DFT results

Within DFT-PBEsol, Zr2PtNi (Amm2) ((001) biaxial strain, ε∥ = +1.5%, ε⊥ = 0) is found to have an average nearest-neighbour interatomic distance of 2.719 Å, a minimum first-shell distance around Ni of 2.696 Å and a first-shell Ni bond distance (max.) of 2.902 Å.

InGaSe3 (P6_3/mmc) (keeping the InGaS3 lattice) was studied in DFT-r2SCAN, where its average nearest-neighbour interatomic distance equals 2.451 Å and its average distance from the Se site to its first coordination shell equals 2.538 Å.

Within r²SCAN+D3(BJ), K2ZnSiH8 (P3m1) (keeping the Ag2ZnSiH8 lattice) is found to have an average nearest-neighbour interatomic distance of 1.687 Å and an average distance from the K site to its first coordination shell of 2.679 Å.

Within DFT-PBE, NbC (Fm-3m) (keeping the VC lattice) is found to have an average nearest-neighbour interatomic distance of 2.079 Å and a mean bond length between the Nb site and its 6 nearest neighbours of 2.079 Å.

Within DFT-PBE, a two-dimensional crystal of SnSTe (keeping the MoSTe lattice) is found to have an average nearest-neighbour interatomic distance of 2.811 Å, a vertical distance between the top and bottom atoms of 4.750 Å and a mean bond length between the Sn site and its 6 nearest neighbours of 2.950 Å.

Within DFT-PBE, YScO3 (Pnma) ((001) biaxial strain, ε∥ = +4.5%, ε⊥ = 0) is found to have an average nearest-neighbour interatomic distance of 2.177 Å, a minimum first-shell distance around O of 2.126 Å and a first-shell O bond distance (max.) of 2.547 Å.

GeZr3O8 (Pmmm) (keeping the HfZr3O8 lattice) was studied in DFT-r2SCAN, where its average nearest-neighbour interatomic distance equals 2.159 Å and its mean bond length between the Ge site and its 8 nearest neighbours equals 2.138 Å.

Within PBE+D3(BJ), HfO2 (P-3m1) (applied [11-20]–[0001] shear of +5.4%) is found to have an average nearest-neighbour interatomic distance of 2.098 Å, a minimum first-shell distance around Hf of 2.098 Å and a first-shell Hf bond distance (max.) of 2.099 Å.

HfNbV2O8 (C2/m) (+2.4% biaxial strain in the (100) plane, other dimensions held) was studied in DFT-PBE, where its average nearest-neighbour interatomic distance equals 2.019 Å, its minimum first-shell distance around Nb equals 2.010 Å and its first-shell Nb bond distance (max.) equals 2.055 Å.

14H-SiC (P3m1) ((10-10) biaxial strain, ε∥ = +1.5%, ε⊥ = 0) was studied in DFT-PBE, where its average nearest-neighbour interatomic distance equals 1.905 Å, its minimum first-shell distance around C equals 1.905 Å and its first-shell C bond distance (max.) equals 1.929 Å.

ordered W0.5Mo0.5Se2 (P-6m2) (keeping the WMoS4 lattice) was studied in PBE+D3(BJ), where its average nearest-neighbour interatomic distance equals 2.495 Å and its mean bond length between the Se site and its 3 nearest neighbours equals 2.495 Å.

O'3-NaNiO2 (C2/m) ((001) biaxial strain, ε∥ = -3.6%, ε⊥ = 0) was studied in DFT-r2SCAN, where its average nearest-neighbour interatomic distance equals 1.962 Å, its minimum first-shell distance around O equals 1.870 Å and its first-shell O bond distance (max.) equals 1.870 Å.

CoAl (P-3m1) (keeping the CoFe lattice) was studied in DFT-PBEsol, where its average nearest-neighbour interatomic distance equals 2.346 Å and its mean bond length between the Al site and its 12 nearest neighbours equals 2.469 Å.

Within DFT-PBEsol, ordered Al0.5Ga1.5O3 (Cm) is found to have an average nearest-neighbour interatomic distance of 1.836 Å, an a-axis lattice constant of 12.20 Å, a b lattice parameter of 3.022 Å, a c-axis length of 5.763 Å and a mean bond length between the Al site and its 6 nearest neighbours of 2.201 Å.

Al2RuFeO6 (R3) ((0001) biaxial strain, ε∥ = +2.25%, ε⊥ = 0) was studied in DFT-PBEsol (remark: doubtful), where its average nearest-neighbour interatomic distance equals 1.922 Å, its minimum first-shell distance around O equals 1.882 Å and its first-shell O bond distance (max.) equals 2.135 Å.

LuAl2GaO6 (R3) (keeping the ScAl2GaO6 lattice) was studied in DFT-r2SCAN, where its average nearest-neighbour interatomic distance equals 1.893 Å and its mean bond length between the Lu site and its 6 nearest neighbours equals 2.212 Å.

Within DFT-PBEsol, PdAs (Cmc2_1) (keeping the NiAs lattice) is found to have an average nearest-neighbour interatomic distance of 2.307 Å and a mean bond length between the Pd site and its 8 nearest neighbours of 2.498 Å.

ordered Sn0.5Si0.5O2 (C2) ((100) biaxial strain, ε∥ = +3%, ε⊥ = 0) was studied in DFT-PBE, where its average nearest-neighbour interatomic distance equals 1.712 Å, its minimum first-shell distance around Si equals 1.627 Å and its first-shell Si bond distance (max.) equals 1.641 Å.

Within DFT-PBE, AgSn2 (P6/mmm) (keeping the AgBi2 lattice) is found to have an average nearest-neighbour interatomic distance of 3.214 Å and a mean bond length between the Sn site and its 11 nearest neighbours of 3.420 Å.

Within DFT-PBE, SnSb7 (R3m) (+1% uniaxial strain along [11-20], other dimensions held) is found to have an average nearest-neighbour interatomic distance of 2.939 Å, a minimum first-shell distance around Sb of 2.924 Å and a first-shell Sb bond distance (max.) of 3.476 Å.

Mo3ReS8 (P-6m2) ((0001) biaxial strain, ε∥ = +3%, ε⊥ = 0) was studied in PBE+D3(BJ), where its average nearest-neighbour interatomic distance equals 2.413 Å, its minimum first-shell distance around Mo equals 2.421 Å and its first-shell Mo bond distance (max.) equals 2.422 Å.

TaSF2 (P4/mmm) (+2% biaxial strain in the (001) plane, other dimensions held) was studied in DFT-PBEsol, where its average nearest-neighbour interatomic distance equals 2.132 Å, its minimum first-shell distance around S equals 2.333 Å and its first-shell S bond distance (max.) equals 2.333 Å.

Within DFT-PBE, GeSi2N4 (Pm) (+1.5% [010] uniaxial strain, lateral dimensions fixed) is found to have an average nearest-neighbour interatomic distance of 1.763 Å, a minimum first-shell distance around Ge of 1.832 Å and a first-shell Ge bond distance (max.) of 1.870 Å.

Within DFT-PBEsol, Lu2CoAl8 (P4/mmm) (applied [100]–[001] shear of +0.75%) is found to have an average nearest-neighbour interatomic distance of 2.700 Å, a minimum first-shell distance around Co of 2.431 Å and a first-shell Co bond distance (max.) of 2.443 Å.